Computed values

Al2B [C2/m]; r2SCAN meta-GGA; mean atomic volume 13 A^3/atom
MgGaAt₅ [C2/m]; r²SCAN+rVV10; mean atomic volume 38 A^3/atom
FeOsO₄ [P2₁2₁2]; r²SCAN+U; mean atomic volume 11 A^3/atom
WSb₂Se₅ [P3]; r²SCAN+rVV10; mean atomic volume 26 A^3/atom
Fe₆IrPd₄Pt [P4/mmm]; r2SCAN meta-GGA; mean atomic volume 14 A^3/atom
BaSn2S2 [P-3m1]; r²SCAN+rVV10; mean atomic volume 34 A^3/atom
Tl₂MoO₆ [P2₁/c]; r2SCAN meta-GGA; mean atomic volume 13 A^3/atom
Fe₅AsN₄ [I4̄m2]; r²SCAN+rVV10; mean atomic volume 12 A^3/atom
MgZr₂SnO₆ [P2₁/c]; r²SCAN+rVV10; mean atomic volume 13 A^3/atom
Mn₄AlW₂SiO₁₂ [P1̄]; r²SCAN+U; mean atomic volume 10 A^3/atom
PdPtS₂ [R3̄]; HSE06 hybrid DFT; mean atomic volume 23 A^3/atom
Mg₃Sb₂As₄ [C2/m]; r²SCAN+rVV10; mean atomic volume 24 A^3/atom
LiBSe₂O₈ [P4̄]; r2SCAN meta-GGA; mean atomic volume 13 A^3/atom
ZrW [R3̄m]; r2SCAN meta-GGA; mean atomic volume 19 A^3/atom
BaTi₂O₄ [C2]; r²SCAN+U; mean atomic volume 17 A^3/atom
Rb₃UTe₄ [P2/c]; r²SCAN+rVV10; mean atomic volume 42 A^3/atom